When P replacing O (PO) in ferroelectric lithium tantalate in #161 is calculated with r2SCAN meta-GGA, the dNN(P–O) at q = +7 is 1.71 Å.

When a P interstitial defect (P_{i}) in C-type lanthanum oxide is calculated with DD-RSH-CAM, the dNN(P–O) at q = +5 is 1.52 Å, the dNN(P–O) at q = +3 is 1.59 Å, the dNN(P–O) at q = +1 is 1.64 Å, the dNN(P–O) at q = -1 is 1.73 Å and the dNN(P–La) at q = -3 is 2.65 Å.

When P replacing O (PO) in rhombohedral barium titanate is calculated with DD-RSH-CAM (remark: this charge state isn't settled), the dNN(P–O) at q = +7 is 1.51 Å, the displacement of P from the lattice site in charge state +7 is 1.04 Å, the dNN(P–O) at q = +5 is 1.53 Å, the displacement of P from the lattice site in charge state +5 is 1.51 Å, the dNN(P–O) at q = +3 is 1.61 Å and the displacement of P from the lattice site in charge state +3 is 1.27 Å.